Calculated properties

| Compound | Symmetry | Case | Method | Remark | Result |
|---|---|---|---|---|---|
| wurtzite BeO | - | beryllium-site hafnium, charge state +2, free-carrier scattering neglected, defect concentration 1 × 10²⁰ cm⁻³, directionally averaged | r2SCAN + T-matrix and Boltzmann transport | this method missed its lab check on dopants that give free carriers; the defect's scattering is probably a little low; rough, as an atom is too loosely held to be harmonic | lattice thermal conductivity at 300 K with defect scattering from force-constant changes only 146 W m-1 K-1 |
| GaAs (F-43m) with Bi on 6.25% of the As sites (1.4×10²¹ cm⁻³) | - | periodic array of neutral dopants, at the undoped r2SCAN lattice, no spin-orbit coupling | LAK on r2SCAN geometries | not checked against measurements | ratio of free-carrier concentration in the host bands to dopant concentration 0.00 |
| MnP-type NiSi(010) / one sheet of graphene / MnP-type NiSi(010) junction | - | ordered from the bottom up, 3:16:3 surface-cell coincidence, maximum strain 1.9%, close-packed rows of each crystal rotated from the preceding one's by 10° then 10°, zigzag rows for the 2D layer | rev-vdW-DF2 | the same calculation in r2SCAN missed its lab check; an idealized interface; a lower structure may exist | work of adhesion (between the graphene and the upper NiSi) 0.35 J/m² |
| monoclinic HfO2 | P21/c | Tc on Hf's site, net spin 1 μB at charge -4 and 0 μB at charge -5 | DD-r2SCAN | one charge is never the lowest (negative U); the host also self-traps holes; such values missed their lab check | PL band width W(0 K) for hole capture by the -5 state 0.48 eV |
| hydroxylated (101) surface of α-cristobalite SiO2, 4.9 OH nm⁻², all single silanols | - | reaction O-Zr(C5H5)(NMe2)2* + O3 → O-Zr(NMe2)2(C5H5O3)* (oxidant's insertion; following O-H* + ZrCp(NMe2)3 → O-Zr(C5H5)(NMe2)2* + HNMe2; the grafted Zr is bonded to one O of the surface), 1.63 nm² supercell | rev-vdW-DF2//r2SCAN+rVV10 | not checked against measurements; an electron probably moves on adsorption; one determinant describes ozone poorly; the surface has already gained unpaired spins | activation energy with respect to the adsorbed reactant 0.49 eV |
| Cp2Ru on a clean Ni(111) surface | - | molecular adsorption, coverage 1.20 nm⁻² | r2SCAN+rVV10 | at best metastable, as a reacted form is lower in r2SCAN+rVV10 | closest bonding distance of adsorbate C to surface Ni 2.61 Å; largest change in C-C bond length on adsorption 0.010 Å |
| initially bare Si(111), with adatoms and rest atoms (2×2), after adsorbing 2.6 H per nm² | - | reaction 1/2 H2(g) → H(surface), 1.53 nm² cell | r2SCAN+rVV10 | this method missed its lab check on metals; a rebuilt layer, which a real surface needn't reach | average ΔE of reaction over the coverage range from zero to the present coverage -1.05 eV; mean differential reaction energy over the coverage step from 1.3 per nm² to this coverage -1.15 eV |
| the reaction SiH2Br2* → SiH2Br* + Br* on Si-terminated tetragonal WSi2(112) | - | - | harmonic transition-state theory on RPBE//rev-vdW-DF2 | - | log10 k_b (s⁻¹ per site, unit coverages) at 300 °C -1.8; log10 of the fraction of gas-phase collisions with the surface that lead to reaction at 300 °C -8.3 |
| gas-phase dissociative electron attachment e⁻ + FeCpMe(CO) → FeMe(CO)⁻ + Cp | - | - | ωB97M-V//ωB97X-D3(BJ) | not checked against measurements; spin-contaminated | thermochemical onset at 0 K 2.11 eV |
| corundum (Al2O3) | - | aluminum-site magnesium, charge +1, spin 1, about C1 symmetry, nucleus: Al with 6 O at 1.82 to 1.98 Å, 1.87 Å from the atom with the most spin | hybrid DFT (HSE06) | the isotropic part lacks core polarization | isotropic component of the aluminum-27 hyperfine interaction -11.6 MHz; axial hyperfine coupling constant b of ²⁷Al with A∥ = a + 2b 0.49 MHz |
| a-Si3N4 with 4.3 NH2/nm² and 4.3 NH/nm² | - | reaction N-H* + Mo(NtBu)2(NMe2)2 → N-Mo(NtBu)2(NMe2)* + HNMe2 (Mo(NtBu)2(NMe2)2 = bis(tert-butylimido)bis(dimethylamido)molybdenum), at a gas pressure of 10 Pa, in a 2.33 nm² simulation cell | transition-state theory on rev-vdW-DF2//r2SCAN+rVV10 | this method missed its lab check on sticking probabilities; its edge-sharing tetrahedra may be unusually reactive; one patch of a glass that a learned potential made; the slab has a lower form | Arrhenius activation energy of the surface reaction starting from the adsorbed state at 250 °C 0.64 eV; log10 of the surface reaction rate constant relative to the adsorbed state, k in s⁻¹, T = 250 °C 3.8; log k_b (base 10, backward reaction, s⁻¹) at 250 °C 11.7; log10 of the reactive uptake coefficient at 250 °C -7.3 |
| gas-phase ion-pair formation e⁻ + SiH2(SMe2) → SiH(SMe2)⁺ + H⁻ + e⁻ | - | - | PBE0-D3(BJ)//ωB97X-D3(BJ) | not checked against measurements | thermochemical onset at 0 K 8.90 eV |
| amorphous InGaZnO4 generated with a cooling rate of 270 K/ps | - | O atom (bonded to 1 In and 3 Zn; to 1 In and 2 Zn without the defect; 3.32 Å from the defect) at an O vacancy (charge 0; the missing O was bonded to 2 In and 1 Ga; nearest metals In at 1.0 Å, In at 2.2 Å, Ga at 2.9 Å, Ga at 3.4 Å and Zn at 3.7 Å) | DFT (r2SCAN) | not checked against measurements; a learned potential made the glass; the structure isn't a minimum in HSE06; with the core hole its sign may differ | O 1s binding energy shift in the initial-state approximation, relative to the O mean in the pristine film -0.33 eV; change in the atom's initial-state O 1s binding energy on introducing the defect 0.46 eV |
| NaSi6 | No. 63 | structure optimized with r2SCAN, axes chosen so that c > b > a | LAK | - | ρλ along the a axis at constant λ 13.1 ×10⁻¹⁶ Ω m²; b-axis ρ₀λ figure of merit in the constant-mean-free-path approximation 58.8 ×10⁻¹⁶ Ω m²; (ρ₀λ)_c, constant mean free path 27.9 ×10⁻¹⁶ Ω m²; constant-mean-free-path ρλ (harmonic mean over the three principal axes) 23.2 ×10⁻¹⁶ Ω m² |
| conversion of the ring species cyclo[C(CCH)CHCH(O)CHCH]* to cyclo[C(CC)CHCH(O)CHCH]* with release of H* onto Ru(10-11) | - | - | rev-vdW-DF2 | - | d(C–H) at the transition state for the bond being cleaved 1.54 Å; modulus of the imaginary harmonic frequency of the transition structure on a rigid slab 836 cm-1; net charge on the adsorbate at the saddle point (Bader partitioning) -1.51 e; zero-point energy contribution to the forward activation barrier -0.13 eV |
| AlN(10-10) surface with each top-layer Al capped by one NH2 and each top-layer N by one H | - | band of the bend of NH bonded to Al and Hf (mixed with the rock of NH2 bonded to Al; the lower in wavenumber of 2 such; one mode per cell) at the reacting site after the step N-H* + Hf(NMe2)4 → N-Hf(NMe2)3* + HNMe2, 0.9 nm² surface cell | DFT (PBEsol) | not checked against measurements; the product may have lower forms; rough, from few k-points | absolute IR intensity A per cell (E ∥ surface, both directions summed) 70 km/mol |
| gaseous Ru(allyl)Br(CO)2⁻ | - | doublet, anion of: (allyl)bromodicarbonylruthenium | ωB97X-D3(BJ) | - | Hirshfeld spin population on the allyl ligand 0.10; spin population (Hirshfeld) of the bromine atom 0.06; lowest spin population on any one carbonyl ligand from Hirshfeld analysis 0.03; highest CO ligand spin population (Hirshfeld) 0.10 |
| gas-phase reaction Nb(iPr)F4 → NbF4 + iPr | - | - | CCSD(T)//PBE0-D3(BJ) | not checked against measurements | bond dissociation enthalpy (BDE) at 298 K 217.7 kJ/mol |
| Y-substituted polar orthorhombic ZrO2 with Y on 6.25% of cation sites and 1.56% of the O sites vacant to compensate it | - | ε = +2% (biaxial), (001) film, Zr30Y2O63 SQS supercell, uniform P reversal, oxygen moving across the cation planes via a Pbcm structure | DFT (PBEsol) | the same calculation in r2SCAN+rVV10 missed its lab check; real films switch at far lower fields | intrinsic E_c from the steepest slope of the path (forward) 14.9 MV/cm; ideal coercive field from the steepest point of the switching energy profile, backward 14.4 MV/cm |
| cleavage of hydrogen from surface-bound AlH(CH3)Cl, with Al(CH3)Cl and H both staying adsorbed, on θ-CuAl2(001) terminated by aluminum | - | - | harmonic transition-state theory on optB88-vdW//rev-vdW-DF2 | the same calculation in rev-vdW-DF2 missed its lab check on barriers | log10 of the forward rate constant in s⁻¹ at 200 °C 8.1; log10 of the forward rate constant in s⁻¹ at 300 °C 9.0; log10 of the forward rate constant in s⁻¹ at 400 °C 9.6; log10 k_b (s⁻¹ per site, unit coverages) at 300 °C 9.9; log10 of the fraction of gas-phase collisions with the surface that lead to reaction at 300 °C 0.0 |
| Cu | No. 225 | Mo-Cl complex formed by replacing two Cu atoms with one Mo and one Cl, 108 atoms in the defect-free supercell | PBEsol on rescaled r2SCAN geometries | the same calculation in r2SCAN missed its lab check on indium's pairs in Cu and Ag | binding energy E_b in the most energetically favorable arrangement identified (positive values indicate attraction) 0.114 eV |
| an O vacancy holding one H in amorphous In-Ga-Zn oxide (In:Ga:Zn = 3:1:2) | - | - | hybrid DFT (HSE06) | a learned potential made the glass; not checked against measurements; in r2SCAN it would probably ionise first at some sites | inter-site standard deviation of the lowest single-step barrier, metal-bound H to hydroxyl, charge +1 0.44 eV; site-to-site standard deviation of the lowest H hopping barrier, metal-to-metal hops, q = +1 0.46 eV |
| individual ruthenium atom adsorbed on TiN(111) with a full fluorine adlayer continuing the nitrogen sublattice | - | - | RPBE | the same calculation in r2SCAN+rVV10 missed its lab check on metal adatoms; an idealized termination | adsorption energy relative to the free atom (negative = bound) -1.929 eV |
| Y2Au2In | No. 127 | crystal structure from r2SCAN | LAK + Boltzmann transport with a constant mean free path | the same calculation in r2SCAN missed its lab check; the mean Hall coefficient's sign depends on the scattering that is assumed; so anisotropic that a polycrystal's value can lie far from the mean | low-field Hall coefficient R_0 for H ∥ a at T = 295 K 1.13 ×10⁻¹⁰ m³/C; low-field ordinary Hall coefficient R_H at 295 K for B ∥ c -0.845 ×10⁻¹⁰ m³/C; direction-averaged ordinary low-field Hall coefficient R_H at 295 K (negative for electrons) 0.471 ×10⁻¹⁰ m³/C |
| NiAl | No. 221 | free-standing [110] NW (diameter 0.47 nm), 6 atoms/cell, cell formula Al3Ni3 | RPBE on rescaled r2SCAN geometries | functionals differ widely on its moments; its moments gain little, and may vanish with more k-points | density of states at the Fermi level 0.778 states/(eV atom) |
| gas-phase dissociative ionization e⁻ + Mo(OMe)4 → Mo(OMe)3⁺ + OCH3 + 2 e⁻ | - | - | ωB97M-V//ωB97X-D3(BJ) | not checked against measurements; a ground state's spin is unsure | thermochemical onset at 0 K 9.56 eV |
| Y2Ni2In | No. 127 | crystal structure from r2SCAN | hybrid DFT (HSE06) | - | average carrier speed at the Fermi level 5.42 ×10⁵ m/s |
| aqueous oxidation of the Si-Si bond of Si(OSiH3)(SiH3)(OH)-SiH3 (a cluster model of silicon with oxygen) by H2O2 | - | multistep oxidation in 1 M etchant with 3 extra explicit solvent waters | r2SCAN-D4/SMD//B3LYP-D4 | this method missed its lab check | ΔG(separated reactants → reactant complex) at 25 °C 18.8 kJ/mol; ΔG‡(TS1) relative to separated reactants (Si–O formation + 3 H transfers, 25 °C) 57.2 kJ/mol; G(adduct intermediate) − G(separated reactants) at 25 °C 61.7 kJ/mol; G_rel of TS2 (Si–O formation, Si–Si and O–O scission, 3 × H transfer, 25 °C, zero at isolated reactants) 53.0 kJ/mol; G(product complex) − G(separated reactants) at 25 °C -521.7 kJ/mol |
| Al3Hf | I4/mmm | Hf vacancy, D022 structure | r2SCAN + dilute-defect thermodynamics with r2SCAN vibrations | this method missed its lab check on diffusion in compounds | log10 of the equilibrium defect concentration per lattice site at 400 °C in the stoichiometric crystal -15.5; log10 of the equilibrium defect site fraction (per lattice site) at 400 °C, 0.2 at.% Al excess -5.7; log10 of the equilibrium defect site fraction (per lattice site) at 400 °C, 0.2 at.% Hf excess -19.5 |
| gas-phase reaction HfCp2Cl2 + SiH(OSiH3)3 → HfHCp2Cl + SiCl(OSiH3)3 | - | second reactant: a molecular model of a hydride; surface modeled: silica | transition-state theory with Eckart tunneling on ωB97M-V//ωB97X-D3(BJ) | not checked against measurements; part of the path wasn't followed, so the barrier may be higher | log10(k_∞/cm³ molecule⁻¹ s⁻¹) at 100 °C -28.6; log10(k_∞/cm³ molecule⁻¹ s⁻¹) at 200 °C -26.0; log10(k_∞/cm³ molecule⁻¹ s⁻¹) at 300 °C -24.4; log10(k_∞/cm³ molecule⁻¹ s⁻¹) at 400 °C -23.2 |
| SiH2I2(ads) → SiHI2(ads) + H(ads) on Si-terminated NiSi2(111) | - | - | rev-vdW-DF2 | - | d(Si–H) at the transition state for the bond being cleaved 1.99 Å; modulus of the imaginary harmonic frequency of the transition structure on a rigid slab 356 cm-1; net charge on the adsorbate at the saddle point (Bader partitioning) -0.45 e; zero-point energy contribution to the forward activation barrier -0.14 eV |
| F on O's site in amorphous In-Ga-Zn oxide (In:Ga:Zn = 3:1:1) | - | at an O site originally bonded to Zn at 1.91 Å, In at 2.02 Å, In at 2.03 Å, Fermi level at the conduction band minimum, against ½F2 and ½O2 | hybrid DFT (HSE06) | a learned potential made the glass; not checked against measurements; one site in one model; the ion has left its site, so it's more like an interstitial near a neutral vacancy; includes a lasting rearrangement of the glass | energy required to form the defect in charge state -1 1.21 eV |